GW (G₀W₀@r2SCAN) predicts that BaMnWO6 [P312] has a computed band-gap energy of 3.65 eV.